Crystal	Functional	Remark	Average Born dynamical charge of nitrogen [e]	Average Born dynamical charge of oxygen [e]	Average Born dynamical charge of silicon [e]
a-SiO0.14N1.24	r²SCAN+rVV10	a learned potential made the glass	-2.44	-2.04	3.30